Q: What does transition-state theory on optB88-vdW//r²SCAN+rVV10 give for the reaction [C2H5O]* + Ru(EtCp)2 → EtCp* + [C2H5O]Ru(EtCp) (Ru(EtCp)2 = bis(ethylcyclopentadienyl)ruthenium) at a full inhibitor layer of ethanol (bound by EtOH → C2H5O* + ½ H2; 6.7 per nm²) on bare W(110) slab (1.48 nm² supercell, gas pressure 10 Pa) (remark: not checked against measurements; an inhibitor lifts off the surface, over an unknown barrier; from a constrained structure, not a true saddle; with estimated vibrations)?
A: The log10(k/s⁻¹) from the adsorbed state at 250 °C is -36.1.